Crystal & Case & Theory & Remark & Result \\
\hline
the reaction Mo(CH2CHCHCH2)3* → Mo(CH2CHCHCH2)2(CH2CHCCH2)* + H* on Mo(110) precovered with 11.4 O per nm² & 1.75 nm² cell & RPBE//rev-vdW-DF2 & the layer has a lower arrangement that the search missed; the barrier may be far too high, as the path may not begin at the reactant's lowest pose; the layer rearranges into a higher form than its reference, and a lower one may exist; any barrier to entering the layer is left out & energy of the transition state relative to the gas-phase reactant 1.42 eV \\
reaction IrCp(CO)2* → IrCp(CO)* + CO* on Ir(111) precovered with 1.9 (Cp) per nm² & cell cross-section 1.61 nm^2 & optB88-vdW//rev-vdW-DF2 & the same calculation in rev-vdW-DF2 missed its lab check on clean surfaces' barriers; the layer has a lower arrangement that the search missed & energy of the transition state relative to the gas-phase reactant -2.99 eV; energy of the transition state less that on the clean surface, both relative to the gas 0.19 eV \\
CH$_3$OH* dissociation to CH$_2$OH* and H* on the Ru(10$\bar{1}$5) surface with 1.8 preadsorbed EtCp ligands per nm² & cell cross-section 1.69 nm^2 & r2SCAN+rVV10//rev-vdW-DF2 & the same calculation in rev-vdW-DF2 missed its lab check on clean surfaces' barriers; any barrier to entering the layer is left out & energy of the transition state relative to the gas-phase reactant -0.31 eV \\